Pt6HfGe4 (space group P-6m2) was studied in vdW-DF2, where its E_f equals -0.36 eV/atom.